## Au2RhZn3 in P4/mmm, neutral Zn vacancy (V_{Zn}) (14-fold site), 24-atom simulation cell
AM05 results
D(E) averaged from about 0.4 eV below to about 0.4 eV above E_F: 0.301 states/eV per atom

## purple plague (AuAl2), Si substituting for Al (Si_{Al}), sublattice concentration 1/16
LDA results
D(E) averaged from about 0.4 eV below to about 0.4 eV above E_F: 0.276 states/eV per atom

## Al3Cu3NbTa in P4mm, Li substituting for Cu (Li_{Cu}) (next to 2 Al, 6 Cu, 2 Nb and 2 Ta), sublattice concentration 1/12
SG4 results
D(E) averaged from about 0.4 eV below to about 0.4 eV above E_F: 0.569 states/eV per atom

## YRh4CuGa2 in P4/mmm, Sn substituting for Ga (14-fold site), 1 in 8
r²SCAN results
D(E) averaged from about 0.4 eV below to about 0.4 eV above E_F: 0.431 states/eV per atom